Calculated properties

With DFT (r2SCAN), we obtain for SiTe2 in I4/mcm (at 1.5 GPa) a calculated electronic band gap of 0.00 eV.
Calculations on C₄H₅BrClN₃ in P-1, triclinic (1.5 GPa) with HISS yield a calculated electronic band gap of 3.68 eV.